HSE06-D3(BJ)//r2SCAN+rVV10 with a ωB97M-V cluster correction predicts that the etch step (*Ge)SiF3 → *GeF + SiF2(g) (SiF2 leaving; once the site has reacted with 2 F2) on Si0.5Ge0.5(100) 2×1 with a single F bonded to each dimer atom (initial bond lengths at one Si site: Si–F 1.56, 1.59, 1.59 Å, Si–Ge 2.36 Å, cell area 1.22 nm²) (remark: r2SCAN+rVV10 missed its lab check on barriers; a lower path may exist; one random arrangement of the alloy; other bonds change too; the products lie above the transition state; the saddle covers only part of the step; the saddle may be that of another motion) has an E_a of 2.49 eV and an effective activation energy E_a,eff (largest uphill climb from any state to a later one, desorption included) of 3.12 eV. RPBE//r2SCAN+rVV10 predicts that the reaction SiH2* → Si* + H2(g) (elimination from an adsorbed fragment; the group's H leaves with one of its own H atoms) bridging neighbouring atoms of two dimers in one row (Si and Si) on otherwise H-covered Si(001)-2×1 (2.36 nm² cell) (remark: not checked against measurements) has an E_a of 1.86 eV and a reverse activation energy from the adsorbed products of 0.79 eV. optB88-vdW//r2SCAN+rVV10 gives the reaction O-H* + Hf(NMe2)4 → O-Hf(NMe2)3* + HNMe2 (Hf(NMe2)4 = tetrakis(dimethylamido)hafnium) on wurtzite ZnO(0001) surface hydroxylated with 5.6 OH/nm² at bridging sites (A = 1.08 nm² per cell) (remark: r2SCAN+rVV10 missed its lab check on barriers; crowded by its periodic images; includes a rearrangement of the surface; the polar slab has an unscreened field) a surface reaction barrier starting from the adsorbed state of 0.39 eV. rev-vdW-DF2//r2SCAN+rVV10 gives the reaction SiH4(g) → SiH3* + H* (dissociative adsorption; SiH3 goes to the Sb atom and H to the Si atom) at the two atoms of one dimer (bare Si and bare Sb) on bare Si(001)-2×1 surface (A = 2.36 nm² per surface cell) (remark: r2SCAN+rVV10 missed its lab check on barriers; a barrierless path may exist; a lower path may exist; other bonds change too; the saddle covers only part of the step) a barrier height referenced to the adsorbed state of 0.62 eV and a transition state energy with respect to the isolated reactants of 0.35 eV. optB88-vdW//r2SCAN+rVV10 predicts that the reaction OH* + EtSH → SEt* + H2O (EtSH = ethanethiol) on a-Al2O3 with an OH site density of 7.2 sites/nm² (A = 1.11 nm² per cell) (remark: r2SCAN+rVV10 missed its lab check on barriers; an unconfirmed saddle; one patch of a glass that a learned potential made; other bonds change too; the slab has a lower form) has a surface reaction barrier starting from the adsorbed state of 0.82 eV and a TS energy relative to separated reactants of -0.09 eV. ωB97M-V//r2SCAN+rVV10 gives the reaction N-HfCl3* + NH3 + NH3 → N-HfCl2(NH2)* + NH3·HCl (co-reactant's ligand exchange; following N-H* + HfCl4 → N-HfCl3* + HCl; the grafted Hf is bonded to one N and three NH2 of the surface) on β-Si3N4(0001) with 6.0 NH2 and 6.0 NH per nm² (1.50 nm² cell) (remark: r2SCAN+rVV10 missed its lab check on barriers) a barrier height referenced to the adsorbed state of 0.62 eV, a transition state energy with respect to the isolated reactants of -0.27 eV and a backward barrier from an intermediate of 0.39 eV. HSE06-D3(BJ)//r2SCAN+rVV10 predicts that the reaction toluidine → C7H8N* + H* (by N-H scission, opening one of the surface's Si-O bonds; toluidine = p-toluidine) on methylated a-SiO2 slab modeling SiOCH, bearing 2.8 Si-CH3 groups and 1.4 OH groups per nm² (A = 1.45 nm² per cell) (remark: r2SCAN+rVV10 missed its lab check on barriers; one patch of a glass that a learned potential made; the slab may have a lower form) has a surface reaction barrier starting from the adsorbed state of 1.90 eV and a TS energy relative to separated reactants of 0.74 eV. rev-vdW-DF2//r2SCAN+rVV10 predicts that the reaction Hhfac → C5HF6O2* + H* (by C-H scission; Hhfac = hexafluoroacetylacetone (enol)) on clean (110) surface of molybdenum (A = 1.12 nm² per cell) (remark: r2SCAN+rVV10 missed its lab check on barriers) has a surface reaction barrier starting from the adsorbed state of 0.63 eV and a TS energy relative to separated reactants of -2.51 eV. RPBE//r2SCAN+rVV10 predicts that the reaction OH* → O* + H* (decomposition of an adsorbed fragment; the group's H moves to a surface N atom that is three or more bonds from its site, and its O atom bonds to a surface Ga atom that is two bonds from its site) at two bonded surface atoms (Ga-OH and N-H) on GaN (10-10) surface, otherwise clean (A = 1.32 nm² per surface cell) (remark: r2SCAN+rVV10 missed its lab check on barriers) has an E_a of 1.33 eV and a backward reaction barrier of 0.59 eV. r2SCAN+rVV10 gives the reaction BuNH2 → C4H10N* + H* (by C-H scission, on the surface's metal atoms; BuNH2 = butylamine) on clean TiN (100) facet (A = 1.16 nm² per cell) (remark: this method missed its lab check on barriers) a surface reaction barrier starting from the adsorbed state of 1.76 eV and a TS energy relative to separated reactants of 0.42 eV. rev-vdW-DF2//r2SCAN+rVV10 gives the reaction HfCpCl3 → Hf(C5H5)Cl2* + Cl* (HfCpCl3 = trichloro(cyclopentadienyl)hafnium) on hydroxylated monoclinic ZrO2(-111), with 4.5 bridging OH per nm² (1.33 nm² cell) (remark: r2SCAN+rVV10 missed its lab check on barriers; includes a rearrangement of the surface) a surface reaction barrier starting from the adsorbed state of 0.75 eV. HSE06-D3(BJ)//r2SCAN+rVV10 gives the reaction O-H* + SnMe4 → O-SnMe3* + CH4 (first ligand exchange) on hydroxylated In2O3 (bixbyite) (111), 3.4 bridging OH/nm^2 (A = 1.78 nm² per surface cell) (remark: r2SCAN+rVV10 missed its lab check on barriers) a barrier height referenced to the adsorbed state of 1.06 eV, a transition state energy with respect to the isolated reactants of 0.23 eV, a reverse activation energy from the adsorbed products of 1.32 eV and a maximum uphill energy along the full pathway through desorption, from any state to any later one of 1.06 eV. ωB97M-V//r2SCAN+rVV10 predicts that the reaction SiH3* + H* → SiH2* + H2(g) (elimination from an adsorbed fragment; the group's H leaves with the other site's H, and its Si atom bonds to that site) at an atom of a step's edge and a top atom bonded to it (Si-SiH3 and C-H) on otherwise hydrogen-covered (000-1) face of 4H-SiC with bilayer steps (A = 2.62 nm² per surface cell) (remark: not checked against measurements) has an E_a of 4.07 eV and a reverse activation energy from the adsorbed products of 1.96 eV. r2SCAN+rVV10 predicts that the reaction MoO2Cl* + H2 → MoHOCl(OH)* on AlN(0001) surface (3/4 ML NH2 + 1/4 ML NH3 atop Al) bearing N-MoO2Cl* formed from N-H* and MoO2Cl2 with release of HCl (A = 1.00 nm² per cell) (remark: not checked against measurements; the polar slab has an unscreened field; the precursor's own reaction is doubtful; the reference surface relaxed to a lower form) has a surface reaction barrier starting from the adsorbed state of 1.61 eV, a TS energy relative to separated reactants of 1.52 eV and a reaction energy from the separated reactants to the adsorbed products of 0.74 eV. optB88-vdW//r2SCAN+rVV10 predicts that the reaction MoCp2H2 → MoH(C5H5)2* + H* (MoCp2H2 = bis(cyclopentadienyl)dihydridomolybdenum) on amorphous TiO2 with 4.1 OH per nm² (1.46 nm² cell) (remark: r2SCAN+rVV10 missed its lab check on barriers; one patch of a glass that a learned potential made) has a surface reaction barrier starting from the adsorbed state of 1.89 eV and a TS energy relative to separated reactants of 0.38 eV. r2SCAN+rVV10 predicts that the reaction O2 → O* + O* (dissociative adsorption) on clean ruthenium (0001) surface (A = 1.01 nm² per surface cell) (remark: this method missed its lab check on barriers; no saddle was found) has an activation barrier from the start of the path of 0.00 eV.